Simulation summary

An Y-for-Ba substitution (YBa) in MgSrBa2O (space group No. 123) (1 in 12) was studied in r²SCAN, where its DOS near EF (about ±0.4 eV) equals 0.729 states/eV per atom.
Within HSE06, the (100) surface of VPt3 (space group P21/m) (9.4 Å film) is found to have an E_vac − EF of 5.4 eV.
Al2GaMg2 (space group No. 10) was studied in r²SCAN, where its cell length a equals 4.506 angstrom, its unit-cell edge length b equals 2.955 angstrom, its cell parameter along the c axis equals 7.222 angstrom, its calculated density equals 3.117 g/cm3, its mean nearest-neighbour (NN) spacing equals 2.792 angstrom and its β (conventional cell) equals 107.4 degrees.
Within r²SCAN, a Sb-for-Cd substitution (SbCd) in CdMgCs2P2 (space group No. 115) (1 in 8) is found to have a substitution energy of 2.3 eV.
A (100)-oriented surface of LaNaRb2F6 (space group No. 87) (12.7 Å film) was studied in HSE06, where its calculated minimum direct band gap equals 6.566 eV.
Within HSE06, a (110)-oriented surface of NiWTi2 (space group No. 123) (4.4 Å film) (remark: doubtful) is found to have a DOS near EF (about ±0.2 eV) of 0.853 states/eV per atom.
A Ti-for-Bi substitution (TiBi) in eulytine-type bismuth germanate (1 in 8) was studied in OFR2, where its M_tot per cell equals 1 μB and its maximum local spin moment equals 0.803 μB.
Ag substituting for Au (site 5 of 7) in Pd2Au7CuSn6 (space group Pm) (14.3% Ag) was studied in r2SCAN+D3(BJ) (remark: doubtful: the cells may differ in a second way, such as a distortion that only some of them made, so their differences needn't come from the stated change), where its DOS near EF (about ±0.4 eV) equals 0.335 states/eV per atom.